Calculated properties

compound  space group  case  functional  computed direct gap E$_g$,dir [eV]
NaCaI3  Pnma  -  PBE0@PBE  5.418
Na2HgI4  I-4  +2% biaxial strain in the (001) plane  HSE06@PBE  3.187